Calculated properties

tetragonal Ag₃Al₃Cu (I4mm, #107), cobalt atom occupying a silver lattice site (next to 4 Ag, 5 Al and 4 Cu), substituted fraction x = 1/15 by HSE06 → substitution energy 0.16 eV
orthorhombic N₅Ta₃, zirconium atom occupying a tantalum lattice site (site 2 of 2), substituted fraction x = 1/18 by AM05 (remark: doubtful: it includes the strain energy of another functional's geometry) → substitution energy 0.41 eV
monoclinic AgCu₃Sb₄ (Cm, #8) by r²SCAN-L (remark: doubtful: it includes the strain energy of another functional's geometry) → enthalpy of mixing ΔH_mix from the Cmcm end members AgSb and CuSb 22.95 meV per atom
monoclinic InN₃ScY (P2/m, #10), phosphorus atom occupying a nitrogen lattice site (next to 3 In, 1 Sc and 2 Y), substituted fraction x = 1/12 by DD-RSH-CAM+SOC → calculated maximum bandgap in the neighbourhood of the Fermi energy 2.022 eV, calculated energy gap between occupied and unoccupied states 2.022 eV
orthorhombic LaMgNO (100) surface (Pca2₁, #29), 5.7 Å thick by HSE06 → calculated smallest direct gap 2.417 eV
triclinic ordered ZnSnP₀.₅Sb₀.₅Bi (P1, #1) by PBEsol → heat of formation 0.02 eV per atom
rhombohedral Ba₂GaIr (R3m, #160) by PBEsol → volume 35.4 Å³/atom
monoclinic Hf₃S₂SeTe₃ (Cm, #8) by r2SCAN → DOS within ~0.4 eV of E_F 0.133 states/eV per atom